Calculated properties

bare amorphous HfO2, etch step Br2(g) → Br (on 1 Hf) + Br (on 2 Hf and 1 O) (Br2 breaking its Br-Br bond), 1.19 nm² cell by r2SCAN+rVV10 (remark: one patch of a glass that a learned potential made) => Bader charge of the reacting Hf atom at the transition state 2.66 e, Bader charge of the reacting O atom at the transition state -1.00 e
CoSi2 (Fm-3m, cubic), freestanding (111) thin film (t = 1.12 nm), 11 atomic layers, both faces Si-terminated and cut 1.53 Å above the next Si layer, 300 K, current along [10-1] by PBEsol on rescaled r2SCAN geometries (remark: not checked against measurements) => ballistic conductance per width 10.8 G₀/nm, ballistic conductance per cross-sectional area 0.742 ×10¹⁵ S/m², ratio to the bulk's ballistic conductance per area 0.923, ratio to the bulk's conductivity (at the same constant relaxation time) 0.621
3C-SiC (F-43m), B on Si's site, 3C polytype, charge 0, spin 1/2, about C3v symmetry, nucleus: Si with 4 C at 1.89 Å, 3.47 Å from the atom with the most spin, mean of 3 alike by r2SCAN on HSE06 geometries => net spin on the atom (in its Voronoi cell) -0.001 electrons
F/Ir(111) with 15.7 F atoms nm⁻² adsorbed on the originally clean surface, removal of one surface atom as IrF(g), 0.76 nm² cell by r2SCAN+rVV10 (remark: not checked against measurements; an upper bound) => removal energy (at the easiest site found, with any ligands taken from the surface) 7.48 eV